## BiSbTe3 (space group Cm), at 1 GPa
PBE+D3(BJ) results
lattice constant a: 15.27 Å
lattice constant b: 4.252 Å
lattice constant c: 9.521 Å
density: 7.684 g/cm³
mean distance to the nearest neighbour: 2.942 Å
shortest distance from Sb to its first shell of neighbours: 2.880 Å

## Ru11Rh (space group Amm2), -2.4% biaxial strain in the (010) plane
DFT-r2SCAN results
lattice constant a: 8.328 Å
lattice constant b: 2.750 Å
lattice constant c: 13.72 Å
density: 12.84 g/cm³
mean distance to the nearest neighbour: 2.585 Å
shortest distance from Rh to its first shell of neighbours: 2.603 Å

## Fe10YGe2 (space group Immm, No. 71)
DFT-PBE results
lattice constant a: 4.770 Å
lattice constant b: 8.414 Å
lattice constant c: 8.495 Å

## Cu2SeBr2 (space group Pmmm, No. 47)
rev-vdW-DF2 results
remark: doubtful
lattice constant a: 3.703 Å